With MACE-MPA-0 (machine-learned potential), we obtain for ZrZn (Pm-3m) a heat of formation of -0.28 eV/atom.
With SG4, we obtain for Hf4RhGa (P4/mmm) an atomic volume of 18.7 Å3/atom.
Calculations on Zn3InO4 (I-42m) with HISS yield a density of states within about 0.2 eV of the Fermi energy of 0.116 states/eV per atom.
With PET-OMAD-S (machine-learned potential), we obtain for Zn4SnS5 (I4/mmm) a heat of formation of -0.49 eV/atom.
Calculations on Sc2InN (P6_3/mmc) with DFT-PBEsol (remark: without LO-TO splitting) yield a top zone-centre optical mode of 470 cm-1.
Calculations on Pt3TeS3Se2 (Cm) with DFT (LDA) yield a computed band gap of 0.00 eV.
Calculations on LaYNb2O8 (I-4) with DFT-PBEsol yield an atomic volume of 13.0 Å3/atom.
Calculations on Ba4RhAsBrCl (P2/m) (uniaxial strain ε = -1% along [010]) with DFT-PBEsol (remark: doubtful) yield a total (electronic + ionic) dielectric constant of 21.7.
With DFT-HSE06, we obtain for KSbS2 (P-3m1) a C13 of 23.01 GPa, a C33 of 79.80 GPa, a C44 of 20.58 GPa, an isotropic Poisson ratio (VRH) of 0.268, a polycrystalline longitudinal sound velocity of 4.597 km s⁻¹ and an aggregate shear-wave velocity VS of 2.590 km s⁻¹.
Calculations on TiNbRh2Pt2Zn2 (C222) with DFT-PBEsol yield an atomic volume of 14.4 Å3/atom.
With DFT-r2SCAN, we obtain for aluminum phosphate (AlPO4) (I-4) a computed smallest valence-to-conduction band gap at the same k-point of 6.488 eV.
Calculations on Ti2CN (Cmc2_1) with DFT-HSE06 yield a computed band gap of 0.00 eV.
With DFT-PBEsol, we obtain for La2AlSi2 (Immm) (remark: without LO-TO splitting) a top zone-centre optical mode of 320 cm-1.
With DFT-HSE06, we obtain for WC-type TaC (P-6m2) (+3.38% shear strain between [11-20] and [1-100]) a computed band gap of 0.00 eV.
Calculations on strontium scandate (SrSc2O4) (Fd-3m) with DFT-r2SCAN yield a lattice parameter a of 9.256 angstrom, a ρ of 4.046 g/cc and an average nearest-neighbour interatomic distance of 2.170 angstrom. Experimentally, SrSc2O4 (Pnma) has a density of 4.59 g/cm³.
With DFT-r2SCAN, we obtain for rocksalt cadmium sulfide (biaxially strained by -1% in the (110) plane) a lowest optical phonon frequency at Γ (imaginary shown as negative) of 137.1 cm-1.